Calculated properties

3C-silicon carbide (#216), Ge_Si defect, neutral
functional: GGA-PBEsol
Ge-C bond length (4 nearest C atoms): 1.96 Å
k_stretch(Ge–C) for the 4 nearest C atoms: 10.5 eV/Å²